formula; space group; system; method; remark; ΔEf [eV/atom]
tetragonal Pt2MoW; I4/mmm; -; RPA@r2SCAN; -; -0.25
tetragonal Al2NP; P-4m2; -; PET-OMAD-S (machine-learned potential); -; -0.76
orthorhombic RuMo; Pmma; -; DFT-HSE06; doubtful: it includes the strain energy of another functional's geometry; 0.09
orthorhombic PdHfGe; Pnma; -; DFT (LDA); doubtful: it includes the strain energy of another functional's geometry; -0.90
ScRuCoP2; I-4m2; -; r2SCAN+rVV10; -; -0.98
rhombohedral cesium tin fluoride; R3c; -; DFT-PBEsol; -; -2.50
rhombohedral PbInSb2; R-3m; -; DFT (LDA); doubtful: it includes the strain energy of another functional's geometry; 0.03
MnAs2; Pnnm; -; DFT-HSE06; doubtful: the cell isn't fully relaxed; 0.07
Ba4SSe3; P4/mmm; -; DFT-r2SCAN; -; -2.39
tetragonal SnZn2Se4; I-4; -; DFT-HSE06; -; -0.65
rhombohedral CdZnC2N4; R-3m; superlattice period 1 + 1; PET-OMat-S (machine-learned potential); -; -0.02
rhombohedral Zn3Cd4S6Se; R3m; -; r2SCAN+rVV10+SOC; doubtful: it includes the strain energy of another functional's geometry; -0.85
CuAu-ordered copper aluminum disulfide; -; -; DFT-HSE06; doubtful: it includes the strain energy of another functional's geometry; -0.96
hexagonal ZnAuTi; P6_3/mmc; -; TM; -; -0.29
SrMgCu2; R-3m; -; MACE-MPA-0 (machine-learned potential); -; -0.09
LuScGa4S8; C2/m; -; DFT-r2SCAN; -; -1.18